| Compound | Space group | Functional | Plasma energy [eV] | Square root of the mean-square Fermi velocity [×10⁵ m/s] | λ × ρ0 [×10⁻¹⁶ Ω m²] | Minimum unscreened plasma frequency [eV] | Largest principal value of ωp [eV] | ρ0λ along the best axis [×10⁻¹⁶ Ω m²] |
|---|---|---|---|---|---|---|---|---|
| tetragonal Sc4AgAu5 intermetallic | P4/mmm | DFT (r2SCAN) | 4.95 | 5.78 | 12.1 | 4.81 | 5.02 | 11.8 |
| tetragonal lanthanum rhodium bismuth antimonide (La2Rh4BiSb3) | P-4m2 | DFT (r2SCAN) | 3.48 | 4.35 | 18.9 | 2.45 | 3.90 | 15.5 |